Calculated properties

r2SCAN+SOC predicts that trigonal AlNbTiC in P3̄m1, no. 164 has a theoretical bandgap energy of 0.0 eV.

DFT (PBEsol) gives cubic Al₂RuTi in F4̄3m, no. 216 a hole eff. mass (directional harmonic avg.) of 0.618 m_0, a G_VRH of 56.43 GPa, a modulus of elasticity (Hill average) of 152.6 GPa, an elastic stiffness coefficient c11 of 194.2 GPa and an elastic stiffness coefficient c12 of 161.2 GPa.

r2SCAN+rVV10 gives HfWMo2Te8 in C2 an average distance from W to its 6 nearest neighbors of 2.744 Å and an average distance from Hf to its 6 nearest neighbors of 2.833 Å.

DFT (PBEsol) predicts that tetragonal CuAlCo₃W in I4/mmm, no. 139 has a net magnetization of 0.1 Bohr magnetons per atom.

DFT (PBEsol) gives monoclinic BiY₄P₂Se in P2/m, no. 10 a θD^el of 329.6 K.

r2SCAN meta-GGA gives monoclinic MgCaAsN₃ in P2₁, no. 4 a formation energy per atom of -0.7 eV atom⁻¹.

DFT-LDA predicts that orthorhombic SnSi₃ in Cmcm, no. 63 (at the lattice parameters of GeSi₃) (remark: doubtful: the gap is so narrow that the bands may be crossed or inverted) has a theoretical bandgap energy of 0.0 eV.

LDA (VWN) predicts that orthorhombic MoW in Cmmm, no. 65 has an electronic density of states near the Fermi level (within about 0.2 eV) of 0.563 states/eV per atom and an average Fermi velocity of 7.617 10⁵ m/s.

DFT (PBEsol) gives SrHOI in P63mc (remark: without LO-TO splitting) a top zone-centre optical mode of 3561 cm-1.

HSE03 gives LaZnHfAs3 in P21/m an electronic density of states near the Fermi level (within about 0.4 eV) of 0.099 states/eV per atom.

DFT (PBEsol) predicts that tetragonal Zn₂RuSc₂ in I4/mmm, no. 139 has an electronic density of states near the Fermi level (within about 0.2 eV) of 0.318 states/eV per atom.

r2SCAN+D3(BJ) predicts that TiSe3 in P21/m has a volume per atom of 22 Å³/atom.

r2SCAN meta-GGA gives tetragonal Al₃GaIn₄As₈ in P4̄m2, no. 115 a formation energy per atom of -0.5 eV atom⁻¹.

DFT (PBEsol) gives monoclinic sodium azide a volume per atom of 14 Å³/atom.

optB88-vdW gives Ga2AsP in Cm a volume per atom of 23 Å³/atom.

r2SCAN+D3(BJ) predicts that tetragonal zirconium monotelluride in P4/nmm, no. 129 (ε_biax = +2.4% in the (001) plane, all other strains zero) has an average nearest-neighbor distance of 2.977 Å, a d_min(Zr–first shell) of 2.977 Å and a longest Zr–X distance (X = first-shell neighbor) of 3.294 Å.

DFT (PBEsol) gives monoclinic PbCO₂Cl in C2/m, no. 12 (ε_biax = -2% in the (010) plane) a theoretical direct band gap of 2.883 eV.

rVV10 predicts that Sb2SnSe5 in P1 (-2.4% biaxial strain in the (001) plane, other dimensions held) has a lowest zone-centre optic mode frequency (negative when imaginary) of 34.68 cm-1.

MACE-MPA-0 (machine-learned potential) gives CaInCl3 in Cmcm (remark: without LO-TO splitting) a top zone-centre optical mode of 221 cm-1.

DFT (PBEsol) predicts that monoclinic Sn₃CdPb₂Se₆ in C2/m, no. 12 has a θD^el of 215.1 K.

r2SCAN meta-GGA gives trigonal MoWC in P3̄m1, no. 164 a ρ × λ parallel to the c axis of 9.514 10⁻¹⁶ Ω m².

mBEEF predicts that orthorhombic CaBa₃Te₄ in Cmmm, no. 65 (ε_biax = +2% in the (001) plane) has an energy relative to the unstrained structure of 5.590 meV/atom and a mean biaxial stress (tension positive) of 1.099 GPa.

HSE06 hybrid DFT gives tetragonal Fe₂SrC₂ in I4/mmm, no. 139 a B0 of 137 GPa.

SevenNet-0 (machine-learned potential) gives orthorhombic Rh₂TaB₄ in Immm, no. 71 (uniaxial strain ∥ [001]: +0.75%) (remark: doubtful: it relaxed to a cell whose proportions differ from the given one's by over 8%) a lowest zone-centre optic mode frequency (negative when imaginary) of -158.1 cm-1.